Formula  Symmetry  Case  Functional  Energy relative to the unstrained cell [meV/atom]  Uniaxial stress, positive in tension [GPa]
rhombohedral In4AlP4Sb  R3m  -1% uniaxial strain parallel to [0001]  DFT-r2SCAN  0.938  -1.111